Calculated properties

crystal; space group; case; functional; result; lab value
Zr2Fe3Ge; P6_3/mmc, #194; spin-restricted; GGA-PBE; "cell parameter a 5.048 Å; unit-cell edge length c 7.849 Å; density ρ 8.102 g cm⁻³; mean nearest-neighbour distance 2.543 Å"; Zr2Fe3Ge (MgZn2 type, P63/mmc): a = 5.02, c = 8.169 Å
ZrTiGe2; R-3m, #166; under uniaxial strain of -1.6% in the [0001] direction; GGA-PBE; "cell parameter a 3.842 Å; unit-cell edge length c 17.81 Å; density ρ 6.221 g cm⁻³; mean nearest-neighbour distance 2.640 Å; smallest first-neighbour distance of titanium 2.610 Å; maximum first-shell bond length around titanium 2.610 Å"; -
Co2Au3In3; P3m1, #156; under uniaxial strain of -3% in the [0001] direction; rVV10; "cell parameter a 3.983 Å; unit-cell edge length c 12.56 Å; density ρ 10.14 g cm⁻³; mean nearest-neighbour distance 2.652 Å; smallest first-neighbour distance of gold 2.454 Å; maximum first-shell bond length around gold 2.887 Å"; -
Eu2Rh5Si4; Fmmm; -; PBE+U; "cell parameter a 5.730 Å; lattice constant b 10.03 Å; unit-cell edge length c 13.72 Å"; -
MgCuZn4O6; P3m1, #156; -1.5% biaxial strain parallel to (0001); GGA-PBE; "cell parameter a 3.230 Å; unit-cell edge length c 16.04 Å; density ρ 5.104 g cm⁻³; mean nearest-neighbour distance 1.979 Å; smallest first-neighbour distance of oxygen 1.963 Å; maximum first-shell bond length around oxygen 2.030 Å"; -
RuIrCu2Al5; Pmm2, #25; -; GGA-PBEsol; "cell parameter a 4.146 Å; lattice constant b 4.235 Å; unit-cell edge length c 8.272 Å; density ρ 6.348 g cm⁻³; mean nearest-neighbour distance 2.463 Å"; -
RuAg; Cmmm; -; GGA-PBEsol; "cell parameter a 2.756 Å; lattice constant b 4.566 Å; unit-cell edge length c 4.814 Å; density ρ 11.46 g cm⁻³; mean nearest-neighbour distance 2.667 Å"; -
CdHgTe2; P3m1; -; GGA-PBEsol; "cell parameter a 4.596 Å; unit-cell edge length c 7.533 Å; density ρ 6.846 g cm⁻³; mean nearest-neighbour distance 2.816 Å; smallest first-neighbour distance of cadmium 2.813 Å; maximum first-shell bond length around cadmium 2.822 Å"; -